DFT results

Crystal	Theory	Remark	Q = E_f + Em along [1-12] (E_f = 0 if no defect must form) [eV]	Q = E_f + Em along [1-1-1] (E_f = 0 if no defect must form) [eV]	Change in diffusion activation energy from bulk to boundary (direction of lowest activation energy) [eV]	Effective boundary activation energy with segregation, Qgb + E_seg, minus the bulk activation energy (lowest-Q direction) [eV]
W diffusion along the Σ3 (110) twist grain boundary in bcc Mo	RPBE	the same calculation in r2SCAN missed its lab check	3.69	3.53	-0.68	-0.67